First-principles data

K2NiF4-type dicalcium germanate [I4/mmm] / GGA-PBEsol (remark: doubtful: it relaxed to a cell whose proportions differ from the given one's by over 8%) / hole mass (harmonic mean over directions): 1.219 m_e
ordered ThTlAuSe2.5S0.5 [Amm2] / r²SCAN / hole mass (harmonic mean over directions): 0.624 m_e / median energy of the optical transitions: 4.495 eV
ordered Mg0.5Zn0.5Pb3S3Se [Imm2] / r²SCAN / hole mass (harmonic mean over directions): 0.151 m_e
ordered Na0.75Li0.25BeSb [I4mm] / MGGAC / hole mass (harmonic mean over directions): 0.311 m_e
ordered Cs0.5K0.25Rb0.25CaBi [I4mm] / TASK / hole mass (harmonic mean over directions): 3.729 m_e
CdI2-type silicon(IV) sulfide, sheet, 1 monolayer / GGA-PBEsol / hole mass (harmonic mean over directions): 0.323 m_e
Sr2CaIn2As4 [C2/m] / r²SCAN / hole mass (harmonic mean over directions): 0.394 m_e / energy of mixing from Sr3In2As4 and Ca3In2As4 in the C2/m structure: -3.308 meV/atom
ordered BeGeP0.5As1.5 [C2] / LDA / hole mass (harmonic mean over directions): 0.190 m_e
InSiS3 [C2/m], sheet, 1 layer / r2SCAN+rVV10 / hole mass (harmonic mean over directions): 0.838 m_e
Zr3Pt2NiGe3 [Imm2] / r²SCAN / hole mass (harmonic mean over directions): 0.452 m_e
AgNCO [P2_1/m], sheet, 1 monolayer / rVV10 / hole mass (harmonic mean over directions): 1.030 m_e
Cs4F3Br [Pmmm] / GGA-PBEsol (remark: doubtful) / hole mass (harmonic mean over directions): 0.982 m_e
LiNbRhIn [F-43m] / r2SCAN+SOC (remark: doubtful) / hole mass (harmonic mean over directions): 0.327 m_e
Cs2SnBr4I2 [I4/mmm] / M06-SX (remark: doubtful) / hole mass (harmonic mean over directions): 1.070 m_e
PtTeCl2 [P-1], sheet, 1 monolayer / r2SCAN+rVV10 / hole mass (harmonic mean over directions): 1.599 m_e
RbAu2PSe4 [I222] / GAM / hole mass (harmonic mean over directions): 0.719 m_e